Simulation summary

compound & case & theory & remark & isotropic ¹¹⁹Sn hyperfine coupling a [MHz] & axial ¹¹⁹Sn hyperfine coupling b (A∥ = a + 2b) [MHz] \\
\hline
tetragonal rutile SnO$_{2}$ & complex of an In substitutional on Sn and a Ga substitutional on Sn, charge -1, spin 1/2, about Cs symmetry, nucleus: Sn with 6 O at 2.06 to 2.08 Å, 4.79 Å from the atom with the most spin, mean of 2 alike & DD-PBE0 on HSE06 geometries & the isotropic part lacks core polarization & 10.6 & -0.79 \\